Crystal  Symmetry  System  Functional  Transition level above valence band (+1/0) [eV]  Transition level below conduction band (+1/0) [eV]  Transition level above valence band (0/-1) [eV]  Transition level below conduction band (0/-1) [eV]
P2Sr  P21/c  C substituting for P (C_P), atomic position 4e: 0.16, 0.69, 0.33  HSE06  0.14  1.31  0.82  0.63